Within SOGGA, Ga₂AsN [Cm, No. 8] is found to have a formation energy referenced to the P63mc phases of GaN and GaAs of 169.0 meV per atom.